{"formula": "an O vacancy near the interface of Hf0.5Zr0.5O2/SiO2 on Si(001)", "case": "1.7 Å into the amorphous Hf0.5Zr0.5O2 from interface 2, the first interface of SiO2 with Hf0.5Zr0.5O2, at a site bonded to 3 Hf", "xc": "TASK", "remark": "one site in one model; a metastable level in HSE06; the same calculation in HSE06 missed its lab check", "(+1/0) charge transition level above the Si VBM [eV]": 0.41}
{"formula": "the reaction NH* + O* → OH* + N* on Si-terminated CoSi2(111) precovered with 9.9 N per nm²", "case": "1.12 nm² cell", "xc": "harmonic transition-state theory on optB88-vdW//rev-vdW-DF2", "remark": "the same calculation in rev-vdW-DF2 missed its lab check on clean surfaces' barriers; the surface itself rearranges; the layer rearranges into a higher form than its reference, and a lower one may exist; the program warned about an electronic state; may include a further rebuilding of the surface", "lg(k_rev/s⁻¹) at 300 °C, site-normalised, unit coverages": 8.2}
{"formula": "zinc-blende GaAs", "sg": "F-43m", "case": "Nb on Ga's site, in its lowest form at each charge", "xc": "HSE06 hybrid DFT", "ΔEf (q = 0) at a hydrostatic volume change ΔV/V0 = -1.5% [meV]": 57, "ΔEf (q = 0) at a hydrostatic volume change ΔV/V0 = +1.5% [meV]": -54, "E_f(ε) − E_f(0) for charge state q = 0, biaxial strain ε = -2% in the (001) plane, most favorable orientation [meV]": 76, "E_f(ε) − E_f(0) for charge state q = 0, biaxial strain ε = +2% in the (001) plane, most favorable orientation [meV]": -90, "ΔE_form (-1% strain, uniaxial stress ∥ [110], q = 0, most stable orientation) [meV]": 19, "ΔE_form (+1% strain, uniaxial stress ∥ [110], q = 0, most stable orientation) [meV]": -22}
{"formula": "CH₃O(ads) on RuAl(110), mixed Al–Ru termination", "case": "1.01 nm² cell", "xc": "rev-vdW-DF2", "remark": "not checked against measurements; the surface itself rearranges; at best metastable in rev-vdW-DF2; may be far too high, as forms that rebuild the surface were set aside", "adlayer formation energy per adsorbate at 12.8 nm⁻², from CH₄(g), H₂O(g) and H₂(g) [eV]": 1.41}
{"formula": "Ru(0001) with 0.25 ML of O in hcp hollows, (2×2)", "case": "band of the skeletal bend at C bonded to three C, Pt and Ru (mixed with the rock of CH2 bonded to C and Ru; skeletal bend at CH bonded to two C and Pt; the 4th highest in wavenumber of 4 such; one mode per cell) at the reacting site after the step Pt(MeCp)Me3 → C9H15Pt* + H* (Pt(MeCp)Me3 dissociates at a C-H bond of the ring's methyl), 1.0 nm² cell", "xc": "r2SCAN+rVV10", "remark": "the product may have lower forms", "weight of the assigned motion in the band [%]": 28}
{"formula": "α-Al2O3", "sg": "R-3c", "case": "Zn on Al's site next to Zr on Al's site, charge 0, atom: Zn with 6 O at 1.91 to 2.30 Å, part of the defect", "xc": "r2SCAN ΔSCF", "remark": "such values missed their lab check, which had only other elements", "Zn 2p core-level shift with respect to Zn_Al in the -1 charge state [eV]": 0.71, "initial-state component of the Zn 2p XPS chemical shift, referenced to zinc substituting for aluminum in the -1 charge state [eV]": 0.84, "final-state screening term in ΔEB(Zn 2p) relative to Zn_Al(q = -1) [eV]": -0.13}
{"formula": "Mo(N(CH3)2)3 adsorbed on Mo(321) precovered with 7.2 C per nm²", "case": "1.67 nm² cell", "xc": "r2SCAN+rVV10//rev-vdW-DF2", "remark": "the same calculation in rev-vdW-DF2 missed its lab check on clean surfaces; the surface itself rearranges", "formation energy ΔEf with respect to solid molybdenum and gaseous CH₄, NH₃ and H₂ [eV]": 2.80, "adsorption energy penalty vs. the clean surface (positive = weaker binding) [eV]": -0.13}
{"formula": "hexagonal lanthanum oxide", "case": "N_O–Si_La, charge +3, spin 1/2, on the O site with 4 La at a mean 2.39 Å, about C1 symmetry, nucleus: La with 6 O at 2.30 to 2.71 Å and 1 N at 2.71 Å, 2.71 Å from the atom with the most spin", "xc": "HSE06 hybrid DFT", "remark": "the isotropic part lacks core polarization", "isotropic part of the ¹³⁹La hyperfine tensor [MHz]": -9.40, "axial component T of the ¹³⁹La A-tensor (A∥ = a_iso + 2T) [MHz]": 2.79}